At the PET-OMat-S+D3(BJ) (machine-learned potential) level, ZrS2 in P63mc (+2% uniaxial strain along [11-20]) shows an elastic strain energy of 3.310 meV/atom and an axial stress under uniaxial loading (tensile positive) of 2.382 GPa.

According to r2SCAN+rVV10, Cs2NaLiMn2Te4 in C222, No. 21 (remark: not the ground state) has a cell volume per atom of 33.4 Å3/atom.